Simulation summary

Crystal, Space group, Theory, Density of states within about 0.2 eV of the Fermi level [states/eV per atom], Mean Fermi velocity [10⁵ m/s]
cubic LiCaAgAl, F-43m, DFT (PBE), 0.576, 4.629